Calculated properties

FeNi2 (space group Pnma) by r2SCAN -> plasma energy 5.98 eV, v<sub>F</sub>,rms 5.27 ×10⁵ m/s, figure of merit ρ<sub>0λ</sub> 10.5 ×10⁻¹⁶ Ω m², smallest principal plasma frequency 5.93 eV, highest plasma frequency ω<sub>p</sub> in any direction 6.06 eV, product of resistivity and electron mean free path along the most favourable axis 9.53 ×10⁻¹⁶ Ω m²
triclinic C<sub>13</sub>H<sub>9</sub>ClN<sub>2</sub>O<sub>2</sub>S (space group P-1, no. 2) by r2SCAN+rVV10 -> C 2p PDOS per atom integrated over occupied states 2.8, occupied C 2p band center relative to the valence band maximum -4.93 eV, H 1s PDOS per atom integrated over occupied states 0.7, occupied H 1s band center relative to the valence band maximum -6.01 eV, O 2p PDOS per atom integrated over occupied states 4.8, occupied O 2p band center relative to the valence band maximum -3.85 eV
BaPtIn4 (space group Pmma) by r2SCAN -> 5d-projected local density of states at the Fermi level per eV per barium atom 0.26, 5d-projected local density of states at the Fermi level per eV per platinum atom 0.18, 5s-projected local density of states at the Fermi level per eV per indium atom 0.087, 5p-projected local density of states at the Fermi level per eV per indium atom 0.20
Al₈Cu₄Tb (space group I4/mmm) by r2SCAN -> plasma energy 4.44 eV, v<sub>F</sub>,rms 6.80 ×10⁵ m/s, figure of merit ρ<sub>0λ</sub> 17.7 ×10⁻¹⁶ Ω m², smallest principal plasma frequency 4.38 eV, highest plasma frequency ω<sub>p</sub> in any direction 4.57 eV, product of resistivity and electron mean free path along the most favourable axis 16.6 ×10⁻¹⁶ Ω m²